Computed values

monoclinic Li₃NdHo₂Se₆ (space group C2/m, monoclinic) by r2SCAN -> electron mass (along a) 0.42 m_e, electron mass (along b) 0.42 m_e, electron mass (normal to the ab plane) 0.53 m_e
monoclinic K₃SbO₄ (space group P2/c, monoclinic) by r2SCAN -> electron mass (at 4° from the normal to the ab plane) 0.38 m_e, electron mass (along b) 0.45 m_e, electron mass (at 4° from a) 0.48 m_e
Ca4PSe2Br (space group P2/m) by r2SCAN+rVV10 -> electron mass (along b) 0.31 m_e, electron mass (along [101]) 0.32 m_e, electron mass (along [10−1]) 1.5 m_e
triclinic FeV₅O₁₂ (space group P1, triclinic) by r2SCAN+U -> electron mass (at 9° from a) 3.0 m_e, electron mass (at 13° from the normal to the ab plane) 5.7 m_e, electron mass (at 9° from the normal to the ac plane) 18 m_e
monoclinic ZrBr₂Cl₂ (space group P2/c, monoclinic) by r2SCAN+rVV10 -> electron mass (at 3° from c) 2.5 m_e, electron mass (at 3° from the normal to the bc plane) 6.4 m_e, electron mass (along b) 6.5 m_e
RbKSe5 (space group Cm) by r2SCAN+rVV10 -> electron mass (at 17° from the normal to the bc plane) 0.22 m_e, electron mass (along b) 1.7 m_e, electron mass (at 17° from c) 2.4 m_e
monoclinic AmI₂ (space group P2₁/c, monoclinic) by r2SCAN+rVV10 -> electron mass (at 20° from [10−1]) 0.40 m_e, electron mass (at 17° from [101]) 0.87 m_e, electron mass (along b) 3.5 m_e
CaYCuSeS2 (space group Cmcm) by r2SCAN -> electron mass (along a) 0.39 m_e, electron mass (along c) 1.2 m_e, electron mass (along b) 2.0 m_e
orthorhombic Sc₂Se₃ (space group Fddd, orthorhombic) by r2SCAN -> electron mass (along b) 0.43 m_e, electron mass (along a) 0.48 m_e, electron mass (along c) 0.55 m_e
rhombohedral Ba₈AsP₃Br₄ (space group R3̄m, rhombohedral) by r2SCAN+rVV10 -> electron mass (in the ab plane) 0.47 m_e, electron mass (along c) 0.48 m_e
trigonal Ba₃As₂ (space group P3̄m1, trigonal) by r2SCAN+rVV10 -> electron mass (in the ab plane) 0.41 m_e, electron mass (along c) 0.40 m_e
rhombohedral KNaGa₂Br₈ (space group R3̄, rhombohedral) by r2SCAN+rVV10 -> electron mass (in the ab plane) 0.43 m_e, electron mass (along c) 0.64 m_e
rhombohedral Ba₂BiBr (space group R3̄m, rhombohedral) by r2SCAN+rVV10 -> electron mass (in the ab plane) 0.43 m_e, electron mass (along c) 0.38 m_e
monoclinic Cs₆Cr₂O₇ (space group P2₁/c, monoclinic) by r2SCAN+U -> electron mass (at 11° from a) 18 m_e, electron mass (at 11° from the normal to the ab plane) 46 m_e
triclinic C₂H₉N₄NaO₃S (space group P1̄, triclinic) by r2SCAN+rVV10 -> electron mass (at 8° from a) 4.4 m_e, electron mass (at 10° from b) 24 m_e, electron mass (at 10° from the normal to the ab plane) 44 m_e
trigonal SrCaMgCl₆ (space group P3̄1c, trigonal) by r2SCAN+rVV10 -> electron mass (in the ab plane) 0.41 m_e, electron mass (along c) 0.48 m_e